DFT results

Compound	Symmetry	System	Method	Remark	Result	experiment
CsLiMnTe2	I-4m2	+1.6% biaxial strain parallel to (001)	DFT (PBEsol)	not the ground state	volume 31 Å³/atom	-
HfTi2InB	P4/mmm	-	r2SCAN meta-GGA	-	resistivity times mean free path, ρλ (along c) 15.12 10⁻¹⁶ Ω m²	-
LaLuO3	R-3	-	DFT (PBEsol)	without LO-TO splitting	highest zone-center phonon 561 cm-1	-
germanium ditelluride	Fdd2	+1.5% biaxial strain parallel to (001)	r2SCAN meta-GGA	-	lowest optical phonon at the zone centre (negative if imaginary) 12.59 cm⁻¹	-
lutetium pyrogermanate	C2/m	-	DFT (PBEsol)	-	elastic Debye temperature 386.5 K	-
RePtMo2S8	P-6m2	-	rVV10	-	density 6.062 g/cm³; mean distance to the nearest neighbour 2.445 Å; lattice constant a 3.283 Å; lattice constant c 24.34 Å; mean distance from the Re site to its 6 nearest neighbours 2.419 Å	-
ZrSn3S7Se	P3m1	-	SCAN	doubtful: it includes the strain energy of another functional's geometry	formation energy -0.8 eV/atom	-
L12 Fe3Ge	-	uniaxial [111] strain of -2%	HSE06 hybrid DFT	-	magnetic moment 2.1 μB/atom	unstrained Fe3Ge (cubic, Pm-3m): saturation moment per atom = 1.65 μB
Y2AuZn	Pm	-	WC	-	density of states within about 0.2 eV of the Fermi level 0.825 states/eV per atom; mean Fermi velocity 2.700 10⁵ m/s	-
BaPt3Si2	P6/mmm	-	OFR2	-	density of states within about 0.2 eV of the Fermi level 0.537 states/eV per atom	-
Mo2RuIr5Al4	I4/mmm	+0.8% uniaxial strain along [100]	PET-MAD-S 1.6 (machine-learned potential)	-	energy relative to the unstrained cell 0.824 meV/atom; uniaxial stress, positive in tension 2.359 GPa	-
MgAg2GeO4	I-4	-	M06-SX	-	computed band gap 2.3 eV	-